PbCd2Sn2Te5 in Cm by MS0 => density of states within about 0.4 eV of the Fermi level 0.196 states/eV per atom